According to r2SCAN+rVV10, a surface N atom (bonded to H and 2 Si, and to Al of the adsorbate; 0.9 Å below the adsorbate-free surface's top heavy atom) beside intact adsorbed AlMe2Cl on amorphous Si3N4 with 4.3 NH2 and 4.3 NH per nm² (coverage 0.86 per nm²) (remark: one small patch, and a learned potential made the glass; the surface is metastable, as it has a lower form) has a N-H bond distance of 1.03 Å, a distance from N to its nearest bonded Si neighbour of 1.82 Å, a N-Si bond length (max) of 1.83 Å and a d(N–Al_ads) of 1.97 Å.